DFT results

rhombohedral Al2Ti5N3 in R-3m, (01-15) face
functional: DFT-r2SCAN
specific surface energy: 1.98 J/m2

NaNdPt4 in F-43m, (331) surface
functional: r2SCAN+rVV10
specific surface energy: 1.79 J/m2